Simulation summary

Formula	Space group	experimental value	Functional	Remark	Result
TiInO3	P-1, #2	-	r2SCAN+U	the magnetic order is undecided	largest atom-resolved magnetic moment 0.68 μ_B; saturation magnetization 0.00 T
MoMnN	Pmn2_1, #31	-	r2SCAN	-	largest atom-resolved magnetic moment 3.11 μ_B; saturation magnetization 0.00 T; magnitude of the spin polarisation P at the Fermi energy 0.00 %; energy gain of the FM state over the most stable alternative spin configuration -29 meV per magnetic atom
RuScFeO5	P2_1/c, #14	-	r2SCAN+U	-	largest atom-resolved magnetic moment 3.86 μ_B; saturation magnetization 0.00 T; energy gain of the FM state over the most stable alternative spin configuration -109 meV per magnetic atom
GaCo4Mn2	R-3m, #166	-	r2SCAN	-	largest atom-resolved magnetic moment 3.11 μ_B; saturation magnetization 1.66 T; magnitude of the spin polarisation P at the Fermi energy 5 %; energy gain of the FM state over the most stable alternative spin configuration 23 meV per magnetic atom
Fe8Ge	I4/mmm, #139	-	r2SCAN	-	largest atom-resolved magnetic moment 2.82 μ_B; saturation magnetization 2.28 T; magnitude of the spin polarisation P at the Fermi energy 51 %; energy gain of the FM state over the most stable alternative spin configuration 87 meV per magnetic atom
Zn6PdV	P4/mmm, #123	-	PBEsol	-	largest atom-resolved magnetic moment 1.45 μ_B; saturation magnetization 0.00 T; magnitude of the spin polarisation P at the Fermi energy 0.00 %; energy gain of the FM state over the most stable alternative spin configuration -45 meV per magnetic atom
YNiO3	Pnma	YNiO3 (monoclinic perovskite, P21/c): ordered moment 1.4 μB (for Ni, Ni2+ site of charge-disproportionated structure)	r2SCAN	-	largest atom-resolved magnetic moment 0.94 μ_B; saturation magnetization 0.22 T; magnitude of the spin polarisation P at the Fermi energy 100 %; energy gain of the FM state over the most stable alternative spin configuration 43 meV per magnetic atom
OsAlO4	P-42_1m, #113	-	r2SCAN	-	largest atom-resolved magnetic moment 1.20 μ_B; saturation magnetization 0.00 T; energy gain of the FM state over the most stable alternative spin configuration -233 meV per magnetic atom
HfCuF2	I4/mmm, #139	-	r2SCAN	the magnetic order is undecided	largest atom-resolved magnetic moment 0.03 μ_B; saturation magnetization 0.03 T; magnitude of the spin polarisation P at the Fermi energy 10 %
Cr2Mg2S5	C2/m, #12	-	r2SCAN+rVV10	-	largest atom-resolved magnetic moment 2.77 μ_B; saturation magnetization 0.00 T; energy gain of the FM state over the most stable alternative spin configuration -9 meV per magnetic atom
VMgSe2	Pmma, #51	-	r2SCAN+rVV10	-	largest atom-resolved magnetic moment 2.43 μ_B; saturation magnetization 0.00 T; energy gain of the FM state over the most stable alternative spin configuration -177 meV per magnetic atom
V6SiN7	R-3m, #166	-	r2SCAN	the magnetic order is undecided	largest atom-resolved magnetic moment 0.17 μ_B; saturation magnetization 0.04 T; magnitude of the spin polarisation P at the Fermi energy 51 %; energy gain of the FM state over the most stable alternative spin configuration 0.0 meV per magnetic atom
LaNdMn2As2Te2	P3m1	-	r2SCAN+rVV10	4f moments left out	largest atom-resolved magnetic moment 4.08 μ_B; saturation magnetization 0.00 T; energy gain of the FM state over the most stable alternative spin configuration -256 meV per magnetic atom
SnIn2Ti	P2/m, #10	-	r2SCAN	-	largest atom-resolved magnetic moment 0.81 μ_B; saturation magnetization 0.00 T; magnitude of the spin polarisation P at the Fermi energy 0.00 %; energy gain of the FM state over the most stable alternative spin configuration -19 meV per magnetic atom
IrCu3O5	P-1, #2	-	r2SCAN	-	largest atom-resolved magnetic moment 0.59 μ_B; saturation magnetization 0.00 T; energy gain of the FM state over the most stable alternative spin configuration -9 meV per magnetic atom
VCo3Pd2	C2/m	-	PBEsol	-	largest atom-resolved magnetic moment 1.60 μ_B; saturation magnetization 0.65 T; magnitude of the spin polarisation P at the Fermi energy 34 %; energy gain of the FM state over the most stable alternative spin configuration 4 meV per magnetic atom
TaNb2Se5	P21/m	-	r2SCAN+rVV10	the magnetic order is undecided	largest atom-resolved magnetic moment 1.07 μ_B; energy gain of the FM state over the most stable alternative spin configuration -3 meV per magnetic atom
Ti3Nb2Mn5	R-3m	-	r2SCAN	the magnetic order is undecided	largest atom-resolved magnetic moment 2.81 μ_B; saturation magnetization 0.16 T; magnitude of the spin polarisation P at the Fermi energy 4 %
CaMoO3	Pnma	-	r2SCAN+rVV10	-	largest atom-resolved magnetic moment 0.85 μ_B; saturation magnetization 0.00 T; magnitude of the spin polarisation P at the Fermi energy 0.00 %; energy gain of the FM state over the most stable alternative spin configuration -94 meV per magnetic atom
V3BrF7	P4_2/mmc, #131	-	r2SCAN+U	-	largest atom-resolved magnetic moment 1.84 μ_B; saturation magnetization 0.48 T; energy gain of the FM state over the most stable alternative spin configuration 5 meV per magnetic atom
MnRe2B	Cmcm, #63	-	PBEsol	-	largest atom-resolved magnetic moment 0.90 μ_B; saturation magnetization 0.00 T; magnitude of the spin polarisation P at the Fermi energy 0.00 %; energy gain of the FM state over the most stable alternative spin configuration -7 meV per magnetic atom
ZnCr2N	P6_3/mmc, #194	-	r2SCAN	-	largest atom-resolved magnetic moment 2.21 μ_B; saturation magnetization 0.00 T; magnitude of the spin polarisation P at the Fermi energy 0.00 %; energy gain of the FM state over the most stable alternative spin configuration -240 meV per magnetic atom
VIrO3	Pm, #6	-	r2SCAN+U	the magnetic order is undecided	largest atom-resolved magnetic moment 0.86 μ_B; saturation magnetization 0.23 T; magnitude of the spin polarisation P at the Fermi energy 7 %; energy gain of the FM state over the most stable alternative spin configuration 1 meV per magnetic atom
TiMn3N3	Cmc2_1, #36	-	r2SCAN	-	largest atom-resolved magnetic moment 3.48 μ_B; saturation magnetization 0.00 T; magnitude of the spin polarisation P at the Fermi energy 0.00 %
AlFe2Ge	Fm-3m, #225	-	r2SCAN	-	largest atom-resolved magnetic moment 1.21 μ_B; saturation magnetization 0.00 T; magnitude of the spin polarisation P at the Fermi energy 0.00 %; energy gain of the FM state over the most stable alternative spin configuration -23 meV per magnetic atom
Co4BaF12	C2/m, #12	-	r2SCAN+U	-	largest atom-resolved magnetic moment 3.09 μ_B; saturation magnetization 0.00 T; energy gain of the FM state over the most stable alternative spin configuration -108 meV per magnetic atom
IrY2O5	P-4m2, #115	-	r2SCAN	the magnetic order is undecided	largest atom-resolved magnetic moment 0.50 μ_B; saturation magnetization 0.11 T; magnitude of the spin polarisation P at the Fermi energy 99 %; energy gain of the FM state over the most stable alternative spin configuration 0.0 meV per magnetic atom
ZnCoTiSb2	P2_1/m, #11	-	r2SCAN+rVV10	the magnetic order is undecided	largest atom-resolved magnetic moment 0.97 μ_B; saturation magnetization 0.08 T; magnitude of the spin polarisation P at the Fermi energy 25 %; energy gain of the FM state over the most stable alternative spin configuration 2 meV per magnetic atom
KTiC2N4	P-3m1, #164	-	r2SCAN	the magnetic order is undecided	largest atom-resolved magnetic moment 0.74 μ_B; saturation magnetization 0.11 T; energy gain of the FM state over the most stable alternative spin configuration 0.0 meV per magnetic atom
V5Ba2Sb5	I4/m, #87	-	r2SCAN	the magnetic order is undecided	largest atom-resolved magnetic moment 2.51 μ_B; saturation magnetization 0.00 T; magnitude of the spin polarisation P at the Fermi energy 0.00 %; energy gain of the FM state over the most stable alternative spin configuration -3 meV per magnetic atom
MoF4 (molybdenum tetrafluoride)	Fdd2, #43	-	r2SCAN+U+rVV10	-	largest atom-resolved magnetic moment 0.99 μ_B; saturation magnetization 0.00 T; energy gain of the FM state over the most stable alternative spin configuration -18 meV per magnetic atom
Al3MnCa2	R-3m, #166	-	r2SCAN	-	largest atom-resolved magnetic moment 3.86 μ_B; saturation magnetization 0.00 T; magnitude of the spin polarisation P at the Fermi energy 0.00 %; energy gain of the FM state over the most stable alternative spin configuration -73 meV per magnetic atom